Calculated properties

Rh(acac)2* → Rh(CH<sub>3</sub>C(O)CHC(CH<sub>2</sub>)O)(acac)* + H* on Rh(100), acac: acetylacetonate by rev-vdW-DF2 → d<sub>TS</sub>(C-H), breaking bond 1.38 Å, ν<sub>imag</sub> of the transition state (magnitude, slab frozen) 590 cm⁻¹, Bader charge on the adsorbate in the transition state (net) -0.45 e, zero-point vibrational energy correction to the forward reaction barrier -0.09 eV
the reaction IrCp(CO)2* → Ir(cyclo[CCHCHCHCH])(CO)2* + H* on Ir(111) precovered with 1.9 (Cp) per nm², 1.61 nm² cell by rev-vdW-DF2 (remark: the layer has a lower arrangement that the search missed) → d<sub>TS</sub>(C-H), breaking bond 1.44 Å, ν<sub>imag</sub> of the transition state (magnitude, slab frozen) 666 cm⁻¹, Bader charge on the adsorbate in the transition state (net) -0.47 e, zero-point vibrational energy correction to the forward reaction barrier -0.14 eV